Q: What does LAK give for Pb2MoO5 (space group C2/m) (-1% uniaxial strain along [010])?
A: The harmonic mean of the directional hole effective masses is 1.901 m_0.

Task: estimate the DFT (PBE) result for a two-dimensional (2D) nanosheet of hafnium zirconium tin sulfide HfZrSn4S12 (+4% uniaxial strain along the shortest lattice vector, other dimensions fixed).
Answer: harmonic mean of the directional hole effective masses 2.043 m_0, energy difference ΔE with respect to the unstrained lattice 12.48 meV atom⁻¹ and uniaxial stress (tension positive) 2.527 N/m

Q: What does DFT (LDA) give for tetragonal Li2FCl (space group P4/mmm) (remark: doubtful)?
A: The harmonic mean of the directional hole effective masses is 0.858 m_0.

Q: What does DFT (r2SCAN) give for W2MoO9 (space group P-3m1) (+1.2% biaxial strain in the (11-20) plane) (remark: doubtful)?
A: The harmonic mean of the directional hole effective masses is 1.772 m_0.

Q: What does DFT (PBE) give for monoclinic scandium aluminum indium nitride Sc5AlIn2N8 (space group P2) ((001)-plane biaxial strain: -2.25%)?
A: The harmonic mean of the directional hole effective masses is 0.520 m_0.

Q: What does DFT (PBEsol) give for a sheet of SnGeSSe (-1% uniaxial strain along a shortest lattice vector)?
A: The harmonic mean of the directional hole effective masses is 0.206 m_0, the energy difference ΔE with respect to the unstrained lattice is 0.443 meV atom⁻¹ and the uniaxial stress (tension positive) is -0.632 N/m.

Q: What does mBJ give for cubic strontium zirconium hafnium oxide Sr2ZrHfO6 (space group Fm-3m)?
A: The harmonic mean of the directional hole effective masses is 1.488 m_0.

Task: estimate the DFT (PBE) result for rutile-type VF2 ((001)-plane biaxial strain: +1%).
Answer: harmonic mean of the directional hole effective masses 3.374 m_0, max. atomic spin moment ms 2.700 Bohr magnetons, energy difference ΔE with respect to the unstrained lattice 0.710 meV atom⁻¹ and average in-plane stress (tensile positive) 1.322 GPa

Q: What does DFT (LDA) give for trigonal rubidium tin fluoride Rb2SnF6 (space group P-3) (strained +1.8% in shear between [0001] and [1-100]) (remark: doubtful)?
A: The harmonic mean of the directional hole effective masses is 5.726 m_0.

Task: estimate the DFT (PBEsol) result for ZrO2 (space group Pbcn) (+2.25% shear strain between [100] and [001]).
Answer: harmonic mean of the directional hole effective masses 2.748 m_0, energy difference ΔE with respect to the unstrained lattice 2.183 meV atom⁻¹ and τ 2.469 GPa

Task: estimate the PBE+D3 result for In2SeS (space group P-6m2).
Answer: harmonic mean of the directional hole effective masses 0.178 m_0

Task: estimate the PBE+D3(BJ) result for orthorhombic HfZrGe2O8 (space group Pmm2).
Answer: harmonic mean of the directional hole effective masses 1.470 m_0

Task: estimate the DFT (PBEsol) result for a two-dimensional (2D) nanosheet of ordered In0.5Ga0.5Se (remark: doubtful).
Answer: harmonic mean of the directional hole effective masses 2.959 m_0

Q: What does DFT (PBE) give for HfSiO4 (space group P2) (-2.25% uniaxial strain along [010]) (remark: doubtful)?
A: The harmonic mean of the directional hole effective masses is 3.247 m_0.

Task: estimate the DFT (PBEsol) result for trigonal ordered Hf0.5Ti0.5O2 (space group P-3m1) (lattice fixed to that of HfSiO4).
Answer: harmonic mean of the directional hole effective masses 1.335 m_0

Task: estimate the vdW-DF-cx result for trigonal TiSn3S3Se5 (space group P3m1) (remark: doubtful: the gap is so narrow that the bands may be inverted).
Answer: harmonic mean of the directional hole effective masses 0.764 m_0

Q: What does DFT (PBE) give for tetragonal tin zirconium selenide SnZrSe4 (space group I-4) ((001)-plane biaxial strain: +2%)?
A: The harmonic mean of the directional hole effective masses is 0.992 m_0, the energy difference ΔE with respect to the unstrained lattice is 0.282 meV atom⁻¹ and the average in-plane stress (tensile positive) is 0.139 GPa.

Q: What does DFT (LDA) give for trigonal ordered WS0.75Se1.25 (space group P3m1) ((0001)-plane biaxial strain: +2%)?
A: The harmonic mean of the directional hole effective masses is 0.767 m_0.

Task: estimate the r2SCAN+rVV10 result for rhombohedral Sb2STe2 (space group R3m).
Answer: harmonic mean of the directional hole effective masses 0.603 m_0, GH 12.85 GPa, E_Hill 34.40 GPa, second-order elastic constant C11 67.40 GPa and second-order elastic constant C12 42.87 GPa

Task: estimate the DFT (PBE) result for CsInP2S6 (space group Imm2) (remark: doubtful).
Answer: harmonic mean of the directional hole effective masses 0.951 m_0

Q: What does revPBE give for orthorhombic cesium calcium iodide CsCaI3 (space group Pnma) (lattice fixed to that of RbCaI3)?
A: The harmonic mean of the directional hole effective masses is 0.838 m_0.

Q: What does PBE+U give for B4 ZnO (+1% strain applied along the [1-100] axis)?
A: The harmonic mean of the directional hole effective masses is 0.602 m_0.
When unstrained ZnO (wurtzite, P63mc) is measured, the hole mass is 0.59 m_e.

Q: What does DFT (LDA) give for orthorhombic tin oxide SnO2 (space group C2221) (remark: doubtful)?
A: The harmonic mean of the directional hole effective masses is 6.359 m_0.

Q: What does DFT (PBE) give for rhombohedral cesium bismuth tantalum chloride Cs4BiTaCl12 (space group R-3m) ((0001)-plane biaxial strain: -1%)?
A: The harmonic mean of the directional hole effective masses is 3.167 m_0, the energy difference ΔE with respect to the unstrained lattice is 0.268 meV atom⁻¹ and the average in-plane stress (tensile positive) is -0.118 GPa.

Task: estimate the rev-vdW-DF2 result for monoclinic manganese iodide MnI2 (space group C2/m) (-1.6% strain applied along the [010] axis).
Answer: harmonic mean of the directional hole effective masses 0.633 m_0, max. atomic spin moment ms 4.289 Bohr magnetons, energy difference ΔE with respect to the unstrained lattice 1.234 meV atom⁻¹ and uniaxial stress (tension positive) -0.752 GPa
Experiment gives unstrained MnI2 (CdI2 type, P-3m1) an ordered moment of 4.6 μB (for Mn, helimagnetic phase).

Task: estimate the DFT (PBEsol) result for monoclinic ordered SnSe0.25S0.75 (space group Pm).
Answer: harmonic mean of the directional hole effective masses 0.334 m_0

Q: What does DFT (r2SCAN) give for rhombohedral Mg2SnSiO6 (space group R3) (under biaxial strain of +3% in the (0001) plane, other dimensions fixed) (remark: doubtful)?
A: The harmonic mean of the directional hole effective masses is 2.563 m_0.

Q: What does rVV10 give for monoclinic MoSeS (space group C2/m)?
A: The harmonic mean of the directional hole effective masses is 0.876 m_0.

Q: What does LAK give for monoclinic bismuth copper indium oxide BiCu2InO4 (space group P2/m)?
A: The harmonic mean of the directional hole effective masses is 1.232 m_0.

Q: What does DFT (LDA) give for tetragonal Al3As2Sb (space group I-4m2)?
A: The harmonic mean of the directional hole effective masses is 0.215 m_0, the GH is 38.45 GPa, the E_Hill is 96.89 GPa, the second-order elastic constant C11 is 126.6 GPa and the second-order elastic constant C12 is 26.52 GPa.

Q: What does DFT (PBE) give for Pb4Ti2Sb2O13 (space group Imm2) (+1.5% biaxial strain in the (100) plane, other dimensions held) (remark: doubtful)?
A: The harmonic mean of the directional hole effective masses is 1.087 m_0.

Q: What does DFT (r2SCAN) give for monoclinic magnesium cadmium zinc oxide MgCd4Zn3O8 (space group Pm) (+2.4% strain applied along the [001] axis)?
A: The harmonic mean of the directional hole effective masses is 0.452 m_0, the energy difference ΔE with respect to the unstrained lattice is 2.050 meV atom⁻¹ and the uniaxial stress (tension positive) is 2.070 GPa.